DFT results

β-yttrium fluoride, Y-site Ag by hybrid DFT (HSE06) (remark: this charge state isn't settled) -> d$_{min}$(Ag–F), q = -4 2.41 Å, displacement of Ag from the lattice site in charge state -4 0.98 Å